Computed values

Task: estimate the AM05 result for Al16Ir7Ti6 [Fm-3m] (remark: doubtful: it includes the strain energy of another functional's geometry).
Answer: formation energy per atom -0.74 eV per atom

Task: estimate the RS-DDH+SOC result for platinum substituting for zinc in ZnBa2O3 [C2/c] (1 in 4).
Answer: calculated maximum gap around the Fermi energy 3.754 eV and calculated occupied-unoccupied gap 3.754 eV

Q: What does r²SCAN give for AlInGa2PSb3 [Pm]?
A: The mean atomic volume is 28.2 Å³ per atom.

Q: What does rVV10 give for PtSnHfSe6 [Cm]?
A: The compression modulus is 36 GPa.

Q: What does HSE give for Co2NiGe2(11-20) surface [P-6m2] (5.8 Å film) (remark: not the ground state)?
A: The calculated band-gap energy is 0.00 eV.

Q: What does GGA-PBEsol give for Ta2Ti2C3 [P-1]?
A: The near-Fermi-level density of states (DOS, window half-width ≈ 0.4 eV) is 0.341 states/eV per atom.

Q: What does MACE-MPA-0 (machine-learned potential) give for ZnCa2NSb [P21/m]?
A: The VRH shear modulus G is 24.83 GPa, the Hill-averaged Young's modulus is 64.12 GPa, the highest phonon frequency at q = 0 for the cell used in the calculation is 556.6 cm^-1, the Poisson's ratio (Hill) is 0.291, the v_L (polycrystal) is 4.449 km s⁻¹ and the transverse sound velocity v_t of the polycrystalline aggregate is 2.414 km s⁻¹.

Q: What does HSE give for Cd4SiGe3P4As4 [P1]?
A: The formation energy per atom is -0.17 eV per atom.

Q: What does v2-sregTM give for a neutral interstitial hydrogen atom in Co10ZrLa [Pmmm] (24-atom cell)?
A: The near-Fermi-level density of states (DOS, window half-width ≈ 0.4 eV) is 1.086 states/eV per atom, the spin polarisation in the vicinity of the Fermi level is -66.35 %, the M_tot per cell is 27.11 μ_B and the maximum atom-resolved spin moment is 1.609 μ_B.

Task: estimate the r²SCAN result for CuPdHf4(110) surface [P4/mmm] (9.0 Å film).
Answer: surface energy γ 1.99 J m⁻²

Task: estimate the GGA-PBEsol result for Zn6NbZr [P4/mmm].
Answer: near-Fermi-level density of states (DOS, window half-width ≈ 0.4 eV) 0.526 states/eV per atom

Task: estimate the MACE-MPA-0 (machine-learned potential) result for a neutral selenium monovacancy in Sr4GeSeI2 [P2/m] (32-atom cell, from the pure elements).
Answer: formation energy E_f 4.54 eV

Task: estimate the GGA-PBEsol result for bismuth substituting for lead (site 2 of 2) in Pb6Se5 [C2/m] (1 in 18).
Answer: energy of substitution 0.55 eV

Q: What does r²SCAN+SOC give for neutral platinum on the iridium site in Al4Pt3IrY2 [P-4m2] (40-atom cell)?
A: The near-Fermi-level density of states (DOS, window half-width ≈ 0.4 eV) is 0.498 states/eV per atom.

Task: estimate the HSE result for AlAu5Pd6(001) surface [Immm] (6.2 Å film).
Answer: near-Fermi-level density of states (DOS, window half-width ≈ 0.2 eV) 0.253 states/eV per atom

Q: What does revPBE0 give for Hg3Zn5Mg2S6Se4 [C2] (remark: doubtful: it includes the strain energy of another functional's geometry)?
A: The ΔE_mix vs. I-4m2 MgZn4S3Se2 and I-4m2 MgHg4S3Se2 is 2.836 meV per atom.

Q: What does r²SCAN+rVV10 give for Al2Sc6O [Fm-3m]?
A: The calculated band-gap energy is 0.00 eV.

Task: estimate the BEEF-vdW result for Ta2Re2W3 [Cm].
Answer: near-Fermi-level density of states (DOS, window half-width ≈ 0.4 eV) 0.520 states/eV per atom

Task: estimate the HSE result for BeAs2 [P21/c].
Answer: separation of the closest pair of atoms 2.217 Å

Task: estimate the HSE result for Pd5V2(001) surface [C2/c] (7.0 Å film) (remark: doubtful).
Answer: vacuum work function 4.25 eV

Q: What does HISS give for ThBaSb2(11-20) surface [R-3m] (11.5 Å film)?
A: The ionization energy is 3.74 eV.

Q: What does SG4 give for KICl2(001) surface [C2/c] (13.0 Å film)?
A: The surface energy γ is 0.04 J m⁻².

Task: estimate the r²SCAN+SOC result for PdPt2Ta [Pmmn].
Answer: formation energy per atom -0.71 eV per atom

Task: estimate the MACE-MPA-0 (machine-learned potential) result for Cr4Nb3TaB8 [Cm].
Answer: transverse sound velocity v_t of the polycrystalline aggregate 4.652 km s⁻¹ and θ_D from elastic constants 712.8 K

Task: estimate the r²SCAN+rVV10 result for NiCu2 [P-3m1].
Answer: formation energy per atom 0.02 eV per atom

Q: What does HSE12 give for a sheet of NbSe2I2?
A: The ionization energy is 6.07 eV.

Q: What does HSE12s give for the (100) surface of GaI2 [C2] (8.2 Å film)?
A: The calculated band-gap energy is 3.49 eV.

Q: What does HSE give for AgRaSF(100) surface [P4/nmm] (4.3 Å film)?
A: The ionization energy is 4.52 eV.

Task: estimate the GGA-PBEsol result for the (010) surface of ScPdAu4 [C2/m] (17.3 Å film).
Answer: calculated band-gap energy 0.00 eV

Q: What does GGA-PBEsol give for Ni6Rh3V2Ta [C2/m]?
A: The mean atomic volume is 12.0 Å³ per atom.

Q: What does HSE give for a (110) film of ZrNi2Ga (about 8 Å thick, with Al for the outermost Ga)?
A: The vacuum work function is 3.85 eV.

Q: What does optPBE-vdW give for neutral palladium on the indium site in InPd3Sc4 [R-3m] (32-atom cell)?
A: The near-Fermi-level density of states (DOS, window half-width ≈ 0.4 eV) is 0.766 states/eV per atom.